First-principles data

We ran r2SCAN+rVV10 on a Hf atom (in HfI2; bonded to 2 I, and to 3 Si and 3 Ni of the surface) of reacted HfI4 (split into HfI2 (on Ni and Si), I (on Ni) and I (on Si)) on clean (010)-oriented NiSi surface (Pnma convention, b shorter than a and c) (areal coverage of 0.89 per square nanometer) (remark: the thin slab distorts; the surface is metastable, as it has a lower form; other products may be lower) and found that its Hf-I bond length (min) is 2.78 angstrom, its longest Hf–I bond length is 2.85 angstrom, its length of the shortest bond from hafnium to surface silicon is 2.52 angstrom, its length of the longest bond from hafnium to surface silicon is 2.94 angstrom, its length of the shortest bond from hafnium to surface nickel is 2.81 angstrom and its length of the longest bond from hafnium to surface nickel is 3.06 angstrom.